1. monoclinic MnCuSrF7 (space group No. 15): a test of r²SCAN's magnetic order (no splitting calculated) HSE06-calculated average altermagnetic (AM) splitting of opposite-spin bands 0.000 eV